Computed values

MgO(111) after surface hydroxylation, with 13.1 OH/nm² in bridging positions, Cl atom (bonded to B; accepting 2 H bonds from O; one of 3 alike) of intact adsorbed BCl3, adsorbate coverage of 1.09 per nm² by HSE06 ΔSCF on r2SCAN+rVV10 geometries (remark: its lab check passed, but had no case like this; a bond of the surface opens) => Cl 2p3/2 binding energy (referenced to the vacuum level of the adsorbate-free surface, calibrated to one measured line) 201.64 eV
bare Si0.5Ge0.5(100) slab with surface dimers buckled in a p(2 × 2) pattern, Cl atom (in BCl2; bonded to B; one of 2 alike) of reacted BCl3 (split into BCl2 (on Ge) and Cl (on Si)), adsorbate coverage of 0.82 per nm² by HSE06 ΔSCF on r2SCAN+rVV10 geometries (remark: its lab check passed, but had no case like this; one random arrangement of the alloy; other products may be lower) => Cl 2p3/2 binding energy (referenced to the vacuum level of the adsorbate-free surface, calibrated to one measured line) 205.02 eV
fluorinated wurtzite ZnO(10-10), with 11.9 F per nm², Cl atom (bonded to Mo) of intact adsorbed MoO2Cl2, coverage 0.75 per nm² by HSE06 ΔSCF on r2SCAN+rVV10 geometries (remark: its lab check passed, but had no case like this; the surface is metastable, as it has a lower form; partly dissociated, with a bond stretched by over 18%; at best metastable, as a reacted form is lower; a bond of the surface opens) => Cl 2p3/2 binding energy (referenced to the vacuum level of the adsorbate-free surface, calibrated to one measured line) 205.32 eV
H-terminated Ge(100)-(2×1) (one H per dimer atom), Cl atom (in Cl3Si; bonded to Si; one of 3 alike) of the adsorbed product of the step Ge-H* + SiCl4 → Ge-SiCl3* + HCl, adsorbate coverage of 0.78 per nm² by PBEsol ΔSCF on r2SCAN+rVV10 geometries (remark: its lab check passed, but had no case like this; the product may have lower forms) => Cl 2p3/2 binding energy (referenced to the vacuum level of the adsorbate-free surface, calibrated to one measured line) 204.28 eV